Calculated properties

formula & symmetry & case & functional & result \\
\hline
TaV$_2$O$_4$F$_2$ & P4$_2$/mnm & - & r²SCAN & volume 11.4 Å³ per atom \\
perovskite SrVO$_3$(110) surface & - & - & r²SCAN & surface energy 1.31 J/m² \\
ZnIn2SnAs4 & I-42m & - & rev-vdW-DF2 & density 5.41 g/cm³; energy above competing phases 6 meV/atom \\
Pb2FeMoO6 & C2/m & - & r2SCAN+U & volume 12.6 Å³ per atom \\
Na2SeS4 & Pnma & - & HSE06 & calculated band gap 2.38 eV \\
VMnCo$_4$Ge$_2$ & P4/mmm & - & r²SCAN & volume 11.7 Å³ per atom \\
Mg$_6$SiO$_8$ & Fm$\bar{3}$m & - & r²SCAN & bulk modulus 159 GPa \\
Ba$_3$BN$_3$ & P6$_3$/m & - & r²SCAN & formation energy -0.87 eV per atom \\
Hf$_3$Zr$_4$TiO$_{16}$ & I$\bar{4}$m2 & - & HSE06 & calculated band gap with spin-orbit coupling 5.27 eV \\
Na$_{13}$Sc$_2$As$_3$ & P$\bar{3}$m1 & - & r²SCAN & density 1.66 g/cm³; energy above competing phases 125 meV/atom; cohesive energy 2.06 eV/atom; states at Fermi level 0.42 per eV per atom \\
Be$_2$PH & Cmcm & element: P & an NMR calculation (GIPAW in r2SCAN-L) & largest span of ³¹P's shielding 45 ppm \\
Hf$_4$NiSi & P4/mcc & - & r²SCAN & volume 18.2 Å³ per atom \\
Li$_3$LuAt$_6$ & C2 & - & r2SCAN+rVV10 & density 6.83 g/cm³ \\
Cs$_2$HgZn$_2$SnTe$_6$ & C2/c & temperature: 300 & r2SCAN+rVV10 & lattice thermal conductivity along c at 300 K by the Boltzmann equation in r2SCAN 0.23 W/(m K) \\
Cu$_4$Ge & I4/m & - & r2SCAN with the coupling to phonons & Sommerfeld coefficient γ in r2SCAN, with any correction for spin-orbit coupling 4.00 mJ/(mol K²) \\
ScTi$_2$Os$_3$ & P4/mmm & spin-orbit: if heavy & the Boltzmann equation for a metal (r2SCAN, scaled by Ziman's formula, with PBEsol's spin-orbit correction) & phonon-limited resistivity at 77 K by Ziman's formula in r2SCAN, with any correction for spin-orbit coupling 0.95 μΩ cm \\